First-principles data

formula, symmetry, system, method, remark, result
Al2 Ge1 O7 Si1, "Cm, No. 8", -, DFT-PBEsol, -, mean atomic volume 10.5 Å3/atom
O2 Si1, -, "thin (110)-oriented layer, around 12 Å in thickness", hybrid DFT (HSE06), -, ionization energy 9.27 eV
ordered InSbS1.5Te1.5, "Cm, No. 8", "free-standing 2D crystal, 1L nanosheet", PBE0@PBE, -, computed band gap 1.31 eV
MgZnSSe, Cm, -, PBE0@PBE, -, computed band gap 3.33 eV
C1 N1 Nb1 Ta1, "R3m, No. 160", "substitutional Cl on the C site, 1/7 substitution", DFT (LDA), -, DOS near EF (about ±0.4 eV) 0.387 states/eV per atom
(11-20)-oriented Li2 N2 Sn1 surface, "P-3m1, No. 164", 4.9 Å slab, hybrid DFT (HSE06), -, computed band gap 1.49 eV
Hf2 S4 Se2 Zr1, "C2/m, No. 12", "free-standing 2D crystal, 1L nanosheet", PBE+D3(BJ), -, enthalpy of formation -1.48 eV per atom
Al4 Cu1 Pt1, "P4/mmm, No. 123", "substitutional Co on the Cu site, 1/4 substitution", DFT-PBEsol, -, substitution energy -0.39 eV
ordered Ga0.8Al0.2P, "Imm2, No. 44", "neutral antisite Al on the P sublattice (next to 4 Ga), 30-atom supercell, elemental reference states", PET-OMat-S (machine-learned potential), -, formation enthalpy 2.90 eV
2H-BaCoO3, P63/mmc, "neutral O vacancy, 30-atom cell", DFT (r2SCAN), -, DOS near EF (about ±0.4 eV) 0.294 states/eV per atom; spin polarisation near the Fermi level -84.47 %; net spin magnetisation per cell 8 μB; largest atomic spin magnetic moment 1.828 μB
ordered Ge0.75Sn0.125Si0.125, "Pm, No. 6", -, DFT-PBE, doubtful: it includes the strain energy of another functional's geometry, enthalpy of formation 0.07 eV per atom
C1 Ge1 Si2, "P3m1, No. 156", -, DFT-PBE, -, DOS near EF (about ±0.4 eV) 0.143 states/eV per atom